Computed values

formula	symmetry	system	functional	remark	result
HfMoN2	P3m1, #156	neutral Hf-site vacancy, supercell size: 36 atoms	PBEsol	-	density of states within about 0.4 eV of the Fermi energy 0.500 states/eV per atom
Pt2GeSi	Pmn21	(100) surface, 9.1 Å film	RPBE	doubtful	density of states within about 0.2 eV of the Fermi energy 0.405 states/eV per atom
ZrGe3O8	Pmmm, #47	neutral Ge-site vacancy (site 3 of 3), vs. pure elements, 36 atoms/cell	r²SCAN	doubtful: it includes the strain energy of another functional's geometry	ΔEf 10.9 eV
Al5P2As3	R3m, #160	-	HSE06	-	theoretical bandgap energy 2.0 eV
(010)-oriented SnGe2N4 surface	P21/m, #11	6.4 Å slab	LDA	-	surface energy 2.0 J/m²
Nb4As3N	C2, #5	-	r²SCAN	doubtful: the cell and its end members may not have kept one structure	ΔE_mix vs. I41md NbN and I41md NbAs 314.7 meV atom⁻¹
Ag10P2S8I3Cl	Cm, #8	-	PBE	-	atomic volume 24 A^3/atom
wilkmanite (trinickel tetraselenide)	-	(001) surface plane, 10.5 Å slab	PBEsol	-	surface energy 1.0 J/m²